First-principles data

formula	space group	functional	volume per atom [Å³/atom]
orthorhombic EuRuO₄	Pbcn	DFT (r2SCAN)	13.5